Computed values

formula, symmetry, case, functional, remark, result
unsupported 6-cation-layer slab model of the rutile (P42/mnm) GeO₂ (110) surface, -, "p(2×1), clean surfaces, 1 Si on Ge sites per 36 Å², dopants one cation layer below the surface", PBEsol on r2SCAN+rVV10 geometries, not checked against measurements, solution energy (taking up α-cristobalite and giving off rutile GeO2) 0.337 eV per Si; change on doping in the vacuum-level step (face near the dopants minus far face) 0.06 eV
"P-doped ZnSe (F-43m, 6.25% of Se sites substituted, 1.4×10²¹ cm⁻³)", -, "periodic dopants in the neutral charge state, lattice vectors of the r2SCAN-relaxed undoped host, spin-orbit effects omitted", TASK on r2SCAN geometries, the same calculation in HSE06 missed its lab check, rise of the absorption edge (undoped host with as many holes in rigid bands) 0.425 eV; optical effective mass (undoped host with as many holes in rigid bands) 0.716 m_e; unscreened plasma energy (undoped host with as many holes in rigid bands) 1.63 eV
dissociation of adsorbed N₂O to adsorbed NO and N on Rh(111) with 1.9 preadsorbed acetylacetonate ligands per nm², -, "1.57 nm² cell, acac: acetylacetonate", RPBE//rev-vdW-DF2, not checked against measurements, reaction energy (each species adsorbed separately) -1.81 eV
amorphous SiO₂ with 4.1 × 10¹⁴ OH groups/cm², -, "reaction O-H* + O-B(OiPr)2* → (O)2B(OiPr)* + iPrOH (later ligand exchange; following O-H* + B(OiPr)3 → O-B(OiPr)2* + iPrOH; the grafted B is bonded to one O of the surface), A_cell = 1.45 nm²", transition-state theory on HSE06-D3(BJ)//r2SCAN+rVV10 with a CCSD(T) cluster correction, r2SCAN+rVV10 missed its lab check on barriers; one patch of a glass that a learned potential made, log10 of the rate constant of crossing the barrier in s⁻¹ (100 °C) 0.0; log10 of the rate constant of crossing the barrier in s⁻¹ (200 °C) 2.6; log10 of the rate constant of crossing the barrier in s⁻¹ (300 °C) 4.3; log10 of the rate constant of crossing the barrier in s⁻¹ (400 °C) 5.5
a-In–Ga–Zn–O with cation ratio In:Ga:Zn = 2:1:1, -, "O atom (bonded to 1 In, 1 Ga and 1 Zn; 3.94 Å from the defect) at an O vacancy (charge +2; the missing O was bonded to 1 In and 2 Ga; nearest metals Ga at 1.7 Å, Ga at 2.2 Å, In at 2.3 Å, Zn at 3.1 Å and In at 3.3 Å)", DFT (r2SCAN), "not checked against measurements; a learned potential made the glass; includes a lasting rearrangement of the glass; without the cell's charged background, about 0.2 eV higher per unit of positive charge; with the core hole its sign may differ", initial-state O 1s binding-energy shift (relative to its element's mean in the defect-free film) -0.09 eV; initial-state O 1s binding-energy shift (relative to the same atom without the defect) 0.30 eV
surface-hydroxylated anatase TiO₂(001) (4.7 OH_t/nm²), -, "Si atom (in Cl5Si2; bonded to 2 Cl and Si, and to O of the surface) of the adsorbed product of the step O-H* + Si2Cl6 → O-Si(SiCl3)Cl2* + HCl (SiCl3 = trichlorosilyl), adsorption density 0.78 nm⁻²", r2SCAN+rVV10, the real surface's full reconstruction is left out; the product may have lower forms, shortest bond length Si-Cl 2.03 Å; longest bond length Si-Cl 2.04 Å; bond length Si-Si 2.35 Å; bond length Si-O (to the surface) 1.62 Å; height above the adsorbate-free surface's top heavy atom 1.7 Å
gas-phase dissociative ionization e⁻ + WO(NMe2) → WO + NMe2⁺ (rearranged) + 2 e⁻, -, -, PBE0-D3(BJ)//ωB97X-D3(BJ), not checked against measurements; a ground state's spin is unsure, thermochemical threshold energy at 0 K 9.59 eV
wurtzite GaN, P63mc, "Al on Ga's site next to Be on Ga's site, charge 0, spin 1/2, about Cs symmetry, nucleus: N with 1 Al at 1.90 Å and 3 Ga at 1.96 Å, 2.91 Å from the atom with the most spin", hybrid DFT (HSE06), -, net p spin on the atom (in its PAW sphere) 0.030 electrons
wurtzite-type ZnO(0001) with a hydroxyl coverage of 5.6 bridging OH per nm², -, "reaction O-ZnCl* + H2O → O-Zn(OH)* + HCl (co-reactant's ligand exchange; following O-H* + ZnCl2 → O-ZnCl* + HCl; the grafted Zn is bonded to one O and one OH of the surface), A_cell = 1.08 nm²", r2SCAN+rVV10, this method missed its lab check on barriers; a higher saddle may lie on the way; a lower path may exist; other bonds change too; the barrier may be largely the molecule's release from another site; the polar slab has an unscreened field; the products lie above the transition state; the reference surface relaxed to a lower form; the saddle covers only part of the step; the surface rearranged as it relaxed, "activation barrier (from the adsorbed state) 0.98 eV; transition-state energy (relative to the separated reactants) -0.57 eV; overall barrier (largest rise from any state to a later one, desorption included) 2.50 eV"
"rearranged form of amorphous HfO2 with F, then modified (O replaced by 2 F: 2.5 per nm²)", -, "recoil ejection of HfF4 from the surface, kick along the outward normal to the group HfF4 as a whole with ligands that it shared with its neighbours, which has 1 Hf-F, 1 Hf-O and 3 F-Hf bonds to the surface and whose Hf lies 1.86 Å below the highest atom, 1.19 nm² cell at 0 K", DFT (r2SCAN), not checked against measurements; a learned potential made the glass, frozen-atom removal energy (to take neutral HfF4 far away with every atom frozen) 11.59 eV
alpha-aluminum oxide, -, "Ge dopant on an Al site next to a Si dopant on an Al site (Ge_Al–Si_Al), charge +1, spin 1/2, about C1 symmetry, nucleus: Si with 6 O at 1.73 to 1.88 Å, part of the defect, 3.69 Å from the atom with the most spin", hybrid DFT (HSE06), this charge is never the stable one; the isotropic part lacks core polarization, isotropic ²⁹Si hyperfine coupling a -15.1 MHz; axial ²⁹Si hyperfine coupling b (A∥ = a + 2b) -0.77 MHz
baddeleyite (zirconium dioxide), -, "Al dopant on a Zr site next to a Cl dopant on an O site (Al_Zr–Cl_O), charge -1, spin 1/2, on the O site with 3 Zr at a mean 2.09 Å, about C1 symmetry, nucleus: Zr with 7 O at 2.03 to 2.33 Å, 3.96 Å from the atom with the most spin", r2SCAN on HSE06 geometries, "hardly checked against measurements for such a metal; much of the isotropic part may be the PAW potential's error; the isotropic part is numerically unsure by about 3 MHz; the orbital term is left out, and may be large; the isotropic part lacks core polarization; in a test radical the isotropic part was over 25% off the all-electron value", isotropic ⁹¹Zr hyperfine coupling a 5.67 MHz
"Si₀.₅Ge₀.₅(100) dimer row with OH on Si and H on Ge in every dimer, alternating side to side", -, "band of the antisymmetric deformation of CH3 bonded to Si (6 modes per cell) at the reacting site after the step O-H* + SiMe3(NMe2) → O-SiMe3* + HNMe2, 1.2 nm² per periodic cell", r2SCAN+rVV10, one random arrangement of the alloy; the product may have lower forms, harmonic wavenumber (intensity-weighted mean) 1442 cm-1; harmonic wavenumber with D in place of H 1039 cm-1
reaction 1/3 [CuI]3(g) + 1/4 SiH4(g) → Cu(s) + 1/4 SiI4(g) + 1/2 H2(g), -, -, r2SCAN+rVV10//rev-vdW-DF2, "this method missed its lab check, putting depositions too far uphill", electronic reaction energy -0.67 eV; reaction free energy with each gas at 1 bar (200 °C) -0.66 eV; reaction free energy with each gas at 1 bar (300 °C) -0.66 eV; reaction free energy with each gas at 1 bar (400 °C) -0.66 eV
interstitial H defect in the near-interface region of model 2 of the SiO₂/Si(001) stack, -, "1.1 Å into Si from interface 1, q=+1 bonding 2 Si, q=-1 bonding 1 Si, EF at VBM(Si), H₂ molecule reservoir", hybrid DFT (HSE06), one site in one model; includes a wider rearrangement of the stack; its depth differs with its charge; not checked against measurements, formation energy (charge -1) 1.58 eV
rhombohedral LAO, -, "interstitial vanadium, minimum-energy geometry along the jump path", hybrid DFT (HSE06), "rough, as the host's stress is far from linear; a rival form or path lies close; not checked against measurements", "relaxation volume (charge +2, Fermi level at the valence band top) 19.5 Å³; relaxation volume (charge +2, Fermi level at the conduction band bottom) 16.6 Å³"
"(100)-oriented germanium (2x1 reconstruction, each dimer atom passivated by one hydrogen atom)", -, "ordered monolayer of the alkene C8H7F9 (Ge-H* + R-CH=CH2 → Ge-CH2CH2R*, R = 1H,1H,2H,2H-perfluorohexyl), areal density 3.13 nm⁻², 2-molecule supercell", optB88-vdW on rev-vdW-DF2 geometries, not checked against measurements, "reaction energy per molecule (from the uncoated surface and the gas, negative if favourable) -2.06 eV"
the reaction SiH2I2* → SiHI2* + H* on Si-terminated tetragonal MoSi2(112) precovered with 1.8 C6H6 per nm², -, 1.65 nm² cell, RPBE//rev-vdW-DF2, an adsorbed state may be short-lived, reverse activation barrier from the separately adsorbed products 1.16 eV
reaction SiHCl₃* → SiCl₃* + H* on Si-terminated TaSi₂(101̄2) precovered with 7.9 CH₃O per nm², -, slab cell with a surface area of 1.53 nm², harmonic transition-state theory on optB88-vdW//rev-vdW-DF2, "the same calculation in rev-vdW-DF2 missed its lab check on clean surfaces' barriers; the layer has a lower arrangement that the search missed; the surface itself rearranges; counts from the reactant's rearranged layer; the search may have missed a lower arrangement of the layer; may include a further rebuilding of the surface; the barrier may be too low, as DFT didn't follow the whole path; may be too fast, as any rise to the separated fragments isn't counted", "log10 of the reaction probability per collision from the gas (300 °C, if the layer doesn't block it) -1.7"
Ge4Se3S, P-1, "Ti on Ge's site, an ordered alloy, on the 2i site with 1 S + 2 Se neighbours at a mean 2.53 Å", hybrid DFT (HSE06), "unreliable, as a larger cell changes the relaxation energy greatly; this method missed its lab check on levels", relaxation energy (electron capture at charge +1) 0.19 eV; mean phonon energy (electron capture at charge +1) 29 meV
titanium substituting for aluminum at the Σ7 (321)[1̄11] symmetric tilt grain boundary in CsCl-type NiAl, -, "Al substitutional site, 1.1 Å off the boundary plane, 1 solute/0.92 nm²", DFT (r2SCAN), not checked against measurements, segregation energy from a substitutional site in bulk NiAl (negative if bound) -0.29 eV
"NH₂/NH-terminated β-Si₃N₄(0001) (6.0 NH₂ nm⁻², 6.0 NH nm⁻²)", -, "band of the twist of NH2 bonded to Hf and Si (mixed with the wag of NH2 bonded to Hf and Si; 2 modes per cell) at the reacting site before the step N-H* + N-HfCl3* → (N)2HfCl2* + HCl (earlier: HfCl4 binds at N-H and loses Cl as HCl), 1.5 nm² per periodic cell", r2SCAN+rVV10, -, share of the named motion in the band 67 %
gas-phase oxidative addition Ru(acac)2(CO) + CH3OH → RuH(CH3O)(acac)2(CO), -, acac: acetylacetonate, r2SCAN-D4//ωB97X-D3(BJ), "the same calculation in ωB97M-V missed its lab check on transition metals' reaction enthalpies; a species has a lower, rearranged form", reaction enthalpy at 298 K 48.1 kJ/mol
dissociation of adsorbed Pt(cyclo[C(CH₂)CHCHCHCH]) into Pt* and cyclo[C(CH₂)CHCHCHCH]* on Pt(111), -, -, rev-vdW-DF2, "this method missed its lab check; an adsorbate's ring lies on the surface, and has nearly left its metal", activation barrier from the adsorbed reactant 0.40 eV